SrAu2SnSe3S (P1) / hybrid DFT (HSE06) (remark: doubtful: it includes the strain energy of another functional's geometry) / enthalpy of mixing ΔH<sub>mix</sub> from the I222 end members SrAu<sub>2</sub>SnSe<sub>4</sub> and SrAu<sub>2</sub>SnS<sub>4</sub>: -3.090 meV atom⁻¹
triclinic SrAu<sub>2</sub>SnSeS<sub>3</sub> (P1) / DFT (r2SCAN) (remark: doubtful: the cell and its end members may not have kept one structure) / enthalpy of mixing ΔH<sub>mix</sub> from the I222 end members SrAu<sub>2</sub>SnSe<sub>4</sub> and SrAu<sub>2</sub>SnS<sub>4</sub>: 0.984 meV atom⁻¹